According to r2SCAN, MnNiAl4 (I41/amd, no. 141) has a ΔE_f of -0.30 eV/atom.